Simulation summary

gaseous Fe(CO)4(N2), name: tetracarbonyl(dinitrogen)iron by ωB97X-D3(BJ) => shortest Fe-C distance (center to ligand) 1.789 Å, longest Fe-C distance (center to ligand) 1.817 Å, Fe-N distance (center to ligand) 1.928 Å, smallest C-Fe-C angle 89 degrees, largest C-Fe-C angle 120 degrees, smallest C-Fe-N angle 91 degrees